Formula & Symmetry & Case & Functional & Atomic volume [A^3/atom] \\
\hline
Al1 Hf2 Zn1 & Amm2 & - & r2SCAN+SOC & 18.5 \\
Ag1 Al1 Mg1 Se3 & Cm & Cm ordered phase, 71% dissimilar pairs & HSE06 & 25.3 \\
Br1 H1 O1 Pb1 & P6$_3$mc & - & PBEsol & 19.6 \\
Y2CoPtGa4Al8 & I4/mmm & - & PBEsol & 17.5 \\
Co2 Mo1 Ni1 Si5 & Cm & uniaxially strained by +0.5% along [001] & MACE-MPA-0 (machine-learned potential) & 13.7 \\
Al4 Ba1 Ca1 O8 & Pm & -0.75% (100) biaxial strain & rigid-ion Morse (force field) & 11.0 \\
Na2InGaTe4 & Amm2 & - & SevenNet-l3i5 (machine-learned potential) & 37.8 \\
BaGaP2O8 & C2/m & - & r2SCAN & 13.5 \\